K2ICl (space group No. 123) / PBE+D3(BJ) / atomic volume 37.8 Å³ per atom
W2Mo3 intermetallic (space group No. 69) / EAM (force field) / atomic volume 15.8 Å³ per atom
GeSi2N4 (space group No. 9), selenium atom occupying a nitrogen lattice site (SeN) (site 2 of 4), 1/16 substitution / DFT (PBE) / unit-cell edge length a 6.660 Å / lattice parameter b 9.590 Å / unit-cell parameter c 5.883 Å / average distance from the impurity site to the 3 nearest atoms 2.293 Å / relative change in volume per atom 6.784 %
copper oxide Cu2O (space group No. 224), neutral oxygen vacancy (VO), Cu-rich limit, 24-atom supercell / DFT (r2SCAN) (remark: doubtful: it includes the strain energy of another functional's geometry) / ΔE_f 0.84 eV
L12 Pt3Cd / DFT-LDA (remark: doubtful) / average electron speed at the Fermi level 3.904 10⁵ m/s
Ba2LaCu2TlO7 (space group No. 25), neutral copper vacancy (VCu), periodic cell with 26 atoms / DFT (r2SCAN) / electronic density of states near the Fermi level (within about 0.4 eV) 0.288 states/eV per atom
PtCu intermetallic (space group No. 99) / PET-OMat-S (machine-learned potential) / atomic volume 13.8 Å³ per atom
In2CO (space group No. 160) / r²SCAN+D3(BJ)-ATM / electronic density of states near the Fermi level (within about 0.4 eV) 0.162 states/eV per atom